compound; system; functional; remark; result
hexagonal Ru(0001) on a cubic KZnF3(110) substrate; -; r2SCAN+rVV10; this method failed a lab check: work of separation; work per unit area to separate the interface into two free surfaces 0.80 J m-2
tetragonal NbPd3(001) on a cubic GaAs(110) substrate; -; r2SCAN+rVV10; this method failed a lab check: work of separation; work per unit area to separate the interface into two free surfaces 2.52 J m-2
P4/n SrBr2(110) on R-3m RbSmSe2(0001); -; r2SCAN+rVV10; -; "work per unit area to separate the interface into two free surfaces 0.53 J m-2; shortest interatomic distance across the interface 3.03 Å; interface dipole potential 2.59 eV"
Al0.1875Ga0.8125P/In0.25Al0.0625Ga0.6875P (substrate: GaP(001)); -; HSE06+SOC; -; "CBO (second layer − the first layer) -0.024 eV; VBO (first layer − the second layer) -0.196 eV; calculated band gap of the first layer 2.233 eV; calculated band gap of the second layer 2.013 eV"
ScRh3 on Si(001); -; r2SCAN; -; interfacial energy per unit area (γ_int) -1.38 J m-2
rock-salt NdN(100) on a rhombohedral Al2O3(11-23) substrate; -; r2SCAN+rVV10; -; "work per unit area to separate the interface into two free surfaces 2.19 J m-2; shortest interatomic distance across the interface 1.83 Å; interface dipole potential -0.78 eV"
orthorhombic YAlO3(100) covered by SiO2(001) [P4_12_12]; -; r2SCAN+rVV10 with HSE06 band edges; -; "VBO (film − the substrate) -1.11 eV; CBO (film − the substrate) -0.91 eV"
vertical MoTe2/CdPSe3 heterostructure of monolayers; -; r2SCAN+rVV10; -; "interlayer adhesion energy 14.86 meV Å⁻²; interlayer separation 3.736 Å; interface dipole energy 0.017 eV"
tetragonal Sr4P2O(101) covered by trigonal Te(10-10); -; r2SCAN+rVV10 with HSE06 band edges; -; "VBO (film − the substrate) 0.49 eV; CBO (film − the substrate) -1.00 eV"
Al0.9375Ga0.0625N/Al0.625Ga0.375N on GaN(0001); -; HSE06+SOC; this method failed a lab check: barrier for holes; VBO (first layer − the second layer) -0.141 eV
C impurity on a mixed (Ge,Si) site at the interface between PtSi(110) and Si0.5Ge0.5(111); 1.25×10¹⁴ per cm²; r2SCAN; "another sort of site lies lower; an idealized interface; this method failed its lab check"; "E_rel (Ge site, Si0.5Ge0.5 interior, main interface site = 0) 1.43 eV; E_rel (Si site, Si0.5Ge0.5 interior, main interface site = 0) 1.47 eV; relative energy (Ge-site substitution in the 6th Si0.5Ge0.5 atomic layer vs. main interfacial site) 1.36 eV; energy relative to the main interface site (Ge site, third atomic layer of Si0.5Ge0.5) 0.99 eV; site energy w.r.t. the main interface site (substituting for Si, 1st Si0.5Ge0.5 atomic layer) 1.06 eV; site energy w.r.t. the main interface site (substituting for Si, 1st PtSi atomic layer) 0.00 eV"
Fm-3m CeO2(111) on R-3m Bi2GeTe4(0001); -; r2SCAN+rVV10; -; "work per unit area to separate the interface into two free surfaces 0.30 J m-2; shortest interatomic distance across the interface 3.09 Å; interface dipole potential 0.09 eV"
Imm2 Cu2SnTe3(010) on Fd-3m Ca2Ta2O7(110); -; r2SCAN+rVV10 with HSE06 band edges; this method failed a lab check: a barrier's change between two metals on one substrate; "n-type Schottky barrier height 1.80 eV; p-type Schottky barrier height 1.91 eV"
Na(110)/polar orthorhombic hafnia-structured ZrO2(100); -; r2SCAN+rVV10 with HSE06 band edges; -; n-type Schottky barrier height 0.82 eV
I-42d CuInTe2(103) on R-3m Ba3Nb2O8(01-15); -; r2SCAN+rVV10 with HSE06 band edges; -; "VBO (film − the substrate) 3.61 eV; CBO (film − the substrate) -1.75 eV"
Rh(111)/1L-HfS2 contact; -; r2SCAN+rVV10 with HSE06 band edges; "the sheet didn't stay whole; this method failed a lab check: a barrier's change between two contacts, against spectra"; "n-type Schottky barrier height 0.859 eV; p-type Schottky barrier height 1.194 eV"
cubic SnF3(100) with a cubic Ir(100) overlayer; -; r2SCAN+rVV10 with HSE06 band edges; this method failed a lab check: a barrier's change between two metals on one substrate; "n-type Schottky barrier height 2.88 eV; p-type Schottky barrier height 1.10 eV"
Ca2In in contact with Ga2AsP(110); -; r2SCAN; -; interfacial energy per unit area (γ_int) -0.89 J m-2
HfMo2 in contact with α-Ga2O3(0001); -; r2SCAN with HSE06 band edges; this method failed its lab check; "n-type Schottky barrier height 0.48 eV; p-type Schottky barrier height 4.14 eV"
Cr(110)/HfSiO4(101); -; r2SCAN+rVV10 with HSE06 band edges; -; n-type Schottky barrier height 2.99 eV
fcc Rh(100) on a tetragonal BaSrTi2O6(110) [perovskite (100)] substrate; -; r2SCAN+rVV10; -; "shortest interatomic distance across the interface 2.04 Å; interface dipole potential 0.61 eV"
HfSi on InP(001); -; r2SCAN; -; interfacial energy per unit area (γ_int) 0.45 J m-2
cubic BAs(110) on an orthorhombic KO(110) substrate; -; r2SCAN+rVV10; -; "work per unit area to separate the interface into two free surfaces 0.46 J m-2; shortest interatomic distance across the interface 3.03 Å; interface dipole potential 2.03 eV"
trigonal HfSe2(0001) covered by α-Mg3Sb2(0001); -; r2SCAN+rVV10 with HSE06 band edges; -; "VBO (film − the substrate) 1.01 eV; CBO (film − the substrate) 0.53 eV"